1. LaSrF5 (C2/c): PET-MAD-S 1.6 (machine-learned potential) volume 15.0 Å³/atom